## cubic CaCu4In (#216)
DFT-r2SCAN results
computed band gap: 0.0 eV

## cubic TaMn4Ru (#216), +2% equibiaxial strain in (111), other strain components zero
BEEF-vdW results
density of states within about 0.2 eV of the Fermi level: 1.114 states/eV per atom
energy relative to the unstrained cell: 17.91 meV/atom
mean in-plane stress, positive in tension: 11.23 GPa

## cubic RhNiAs (#216)
DFT-r2SCAN results
density of states within about 0.2 eV of the Fermi level: 0.595 states/eV per atom
mean Fermi velocity: 4.204 10⁵ m/s
Drude plasma energy (mean over directions): 5.227 eV
resistivity times mean free path, ρλ (mean over directions): 11.30 10⁻¹⁶ Ω m²

## monoclinic Hf2Nb7 (#12)
DFT-HSE06 results
density of states within about 0.4 eV of the Fermi level: 1.054 states/eV per atom

## tetragonal VAu (#129), at 4 GPa
DFT-r2SCAN results
lattice constant a: 3.174 Å
lattice constant c: 6.020 Å
density: 13.58 g/cm³
mean distance to the nearest neighbour: 2.652 Å
shortest distance from V to its first shell of neighbours: 2.614 Å
longest distance from V to its first shell of neighbours: 2.823 Å

## NiAl3 (C2/m), +2% uniaxial strain along [100]
vdW-DF2 results
remark: doubtful: it relaxed to a cell whose proportions differ from the given one's by over 8%
lowest optical phonon at the zone centre (negative if imaginary): 110.9 cm⁻¹

## IrB (Cmcm)
HSEsol results
computed band gap: 0.0 eV

## monoclinic SrTiF5 (#15), at 3 GPa
DFT-r2SCAN results
remark: without LO-TO splitting
highest zone-center phonon frequency: 597 cm-1

## orthorhombic SiSe2 (#72), at 6 GPa
DD-RSH-CAM results
computed smallest direct gap: 2.781 eV

## monoclinic MgPb5SSe5 (#10), biaxial ε_∥ = +4.5%, (001) plane
DFT-HSE06 results
remark: without LO-TO splitting
highest zone-center phonon frequency: 210 cm-1

## LaRuZnB2 (I-4m2)
HSE12s results
bulk modulus: 111 GPa

## RbLi2SbBr6 (R-3), -0.8% biaxial strain in the (0001) plane
DFT-PBEsol results
energy relative to the unstrained cell: 0.454 meV/atom
mean in-plane stress, positive in tension: -0.276 GPa